KHgSn in C2/m was studied in r²SCAN+rVV10, where its shear modulus G equals 13 GPa and its modulus of elasticity equals 34 GPa.
TiMoSi2 in Pnma was studied in r2SCAN, where its magnetic moment equals 0.00 Bohr magnetons per atom.
Within PBEsol, LiGeSe in P3̄m1 is found to have a cell volume per atom of 22.2 Å³/atom.
VMo₂Cr in P3̄m1 was studied in r2SCAN, where its cell volume per atom equals 14.2 Å³/atom.
Within r²SCAN+U, RbAgNiF6 in F-43m is found to have a bulk modulus of 85 GPa.
Within r2SCAN, pyrochlore Ca₂Ru₂O₇ is found to have a max. atomic moment of 1.37 μB, a J_s of 0.00 T and a ferromagnetic stabilization energy relative to the lowest competing magnetic order of -134 meV per magnetic atom.
Within r²SCAN+rVV10, Br₂O₃ in P1̄ is found to have a shear modulus G of 8 GPa and a modulus of elasticity of 20 GPa.
CaC2As2 in P-1 was studied in r²SCAN+rVV10, where its cell volume per atom equals 17.8 Å³/atom.
Rb₂YSbSe₂S₂ in R3̄m was studied in G0W0 with spin-orbit coupling, where its calculated E_g equals 1.63 eV.
Within r2SCAN, the Hf₂Mn₃Si (101̄2) surface in P6₃/mmc is found to have an E_vac − E_F of 3.65 eV.
Within r2SCAN, Ge₃WN₄ in P6₃ is found to have a cell volume per atom of 19.3 Å³/atom.
Fe₃CoB₃ in Pnma was studied in r2SCAN, where its max. atomic moment equals 2.42 μB, its J_s equals 1.58 T, its modulus of the electron spin polarization P(E_F) equals 51 % and its ferromagnetic stabilization energy relative to the lowest competing magnetic order equals 61 meV per magnetic atom.